Simulation summary

- Ru(C2H5) + O → Ru(C2H4) + OH reaction with all species adsorbed on Ru(0001): r2SCAN+rVV10//rev-vdW-DF2 (remark: the same calculation in rev-vdW-DF2 missed its lab check) energy barrier measured from the isolated adsorbed reactants 1.15 eV
- CH3C(O)CHCHCHCH + O → CH2C(O)CHCHCHCH + OH reaction with all species adsorbed on Rh(111): RPBE//rev-vdW-DF2 (remark: the barrier may be too low, as DFT didn't follow the whole path) energy barrier measured from the isolated adsorbed reactants 1.04 eV
- reaction Mo(EtCp)2* + O* → Mo(EtCp)* + cyclo[C(CH2CH3)(O)CHCHCHCH]* on Mo(110): rev-vdW-DF2 (remark: this method missed its lab check; the saddle is only one stage's, and another may be higher; a lower path, on which other bonds change too, may exist; DFT didn't follow the whole path) energy barrier measured from the isolated adsorbed reactants 2.93 eV